Computed values

Crystal & System & Functional & Remark & Result \\
\hline
the aqueous cleavage of the Si-N bond of Si(NH2)3-NHSi(OH)3 (a cluster model of silicon nitride) by HF with H3O⁺ & 3 further explicit waters, etchant at 1 mol/L, its parts already together, associative path & ωB97M-V/SMD//B3LYP-D4 & this method missed its lab check & electronic energy of the sixth intermediate relative to the separated reactants (adduct) -253.6 kJ/mol; electronic energy of the seventh transition state relative to the separated reactants (H transfer) -223.1 kJ/mol; electronic energy of the seventh intermediate relative to the separated reactants (adduct) -225.8 kJ/mol; electronic energy of the eighth transition state relative to the separated reactants (Si-N breaks) -203.2 kJ/mol; electronic energy of the product complex relative to the isolated reactants -286.2 kJ/mol \\
the aqueous cleavage of the Si-N bond of Si(NH2)F2-NHSiH3 (a cluster model of silicon nitride) by F⁻ & 3 further explicit waters, etchant at 1 mol/L, associative path & ωB97M-V/SMD//B3LYP-D4 & this method missed its lab check & electronic energy of the sixth intermediate relative to the separated reactants (adduct) -82.2 kJ/mol; electronic energy of the seventh transition state relative to the separated reactants (Si-N breaks) -62.3 kJ/mol; electronic energy of the product complex relative to the isolated reactants -133.8 kJ/mol \\
cleavage of the Ge–O bond by H$_2$O$_2$ (O–O bond retained) in water for the GeCl$_3$-OGeH$_3$ cluster model of GeO$_2$ & 3 further explicit waters, etchant at 1 mol/L, associative path & ωB97M-V/SMD//B3LYP-D4 & this method missed its lab check & electronic energy of the sixth intermediate relative to the separated reactants (adduct) -39.3 kJ/mol; electronic energy of the seventh transition state relative to the separated reactants (Ge-O breaks) -8.3 kJ/mol; electronic energy of the product complex relative to the isolated reactants -22.9 kJ/mol \\
aqueous cleavage of the Si-N bond of Si(NH2)3-N(SiH3)2 (a cluster model of silicon nitride) by water (helped by NH4⁺) & 3 further explicit waters, etchant at 1 mol/L, associative path & ωB97M-V/SMD//B3LYP-D4 & this method missed its lab check & electronic energy of the sixth intermediate relative to the separated reactants (adduct) -69.8 kJ/mol; electronic energy of the seventh transition state relative to the separated reactants (Si-N breaks) -61.0 kJ/mol; electronic energy of the product complex relative to the isolated reactants -133.0 kJ/mol \\